First-principles data

DD-r2SCANH with spin-orbit coupling predicts that tetragonal AgHg2GaS4 [#121] has a computed energy band gap of 1.29 eV.
r2SCAN+rVV10 gives the (101) face of triclinic Pr12Si5Se28 [#1] a surface formation energy of 0.67 J/m^2.
r2SCAN+rVV10 gives rhombohedral NbBS [#166] a formation energy of -1.06 eV/atom.
r2SCAN gives the (11-2) face of monoclinic NaMgBO3 [#15] a surface formation energy of 1.09 J/m^2.
derived from HSE06, and from the study of doping limits (r2SCAN, against HSE06's band edges) predicts that corundum-type In2O3 [R-3c] has a separation of the n-type and p-type Fermi-level pinning energies of 3.92 eV.
r2SCAN, against HSE06's band edges gives Na_i in tetragonal Ag2CuPS4 [#82] a donor ionization energy of 0.46 eV, an acceptor ionisation energy (EA − EV) of 1.87 eV and an energy separation between the deepest defect level and the nearest band edge of 0.46 eV.
r2SCAN predicts that neutral Va_W in monoclinic Y2WO6 has a net magnetic moment of the vacancy supercell relative to the pristine supercell of 0.00 μB.
an optimally tuned hybrid with spin-orbit coupling predicts that triclinic ordered Ge0.1875Si0.8125 [#1] has a computed energy band gap of 1.07 eV.
HSE06 predicts that Ca8Mn8TiSi7O32 [Cm] has an atomic volume of 12.9 Å³/atom.
r2SCAN predicts that neutral Va_O in monoclinic Cd2TeO5 [#15] has a net magnetic moment of the vacancy supercell relative to the pristine supercell of 0.00 μB.
r2SCAN gives Cs12Pb11GeBr24Cl12 [P1] a modulus of rigidity (G) of 7 GPa and a modulus of elasticity of 19 GPa.
r2SCAN predicts that neutral Va_Ag in monoclinic AgO (in the silver-rich limit) has a formation enthalpy of 1.40 eV.
r2SCAN+D4 gives monoclinic Bi2OS2 [#12] a mass per unit volume of 7.04 g/cm³ and a decomposition energy (negative if stable) of 51 meV/atom.
r2SCAN+rVV10 gives BiCuO2 [P21/m] a mass per unit volume of 8.03 g/cm³, a decomposition energy (negative if stable) of 62 meV/atom and a crystal binding energy relative to isolated atoms of 4.07 eV/atom.
optB86b-vdW predicts that AlAsS3 [C2/m] has a magnetization M of 0.00 Bohr magnetons per atom.
r2SCAN+rVV10 predicts that the (103) face of orthorhombic KGaSb4 [#62] has a surface formation energy of 0.58 J/m^2.